Computed values

- Al in Fm-3m, No. 225, free-standing (111) nanofilm (thickness 2.99 nm), thickness 13 ML, temperature 300 K, current direction [1-21]: RPBE on rescaled r2SCAN geometries (remark: not checked against measurements) width-normalised Sharvin conductance G_Sh/W 45.8 G₀/nm, Sharvin conductance per unit area 1.16 ×10¹⁵ S/m², specific ballistic conductance (G/A) divided by its bulk value 0.784, σ/σ_bulk (same constant τ) 0.665
- WC in P-6m2, No. 187, free-standing (11-20) nanofilm (thickness 0.44 nm), thickness 3 ML, temperature 300 K, current direction [1-100]: PBEsol on rescaled r2SCAN geometries (remark: not checked against measurements; functionals differ widely on its moments) width-normalised Sharvin conductance G_Sh/W 3.93 G₀/nm, Sharvin conductance per unit area 0.699 ×10¹⁵ S/m², specific ballistic conductance (G/A) divided by its bulk value 2.31, σ/σ_bulk (same constant τ) 1.44